formula	functional	interface energy [J/m²]
Zr5Si3 on Si(001), with segregated Pt	r2SCAN	0.53
RuZn₃ in contact with GaN(0001)	r2SCAN	1.19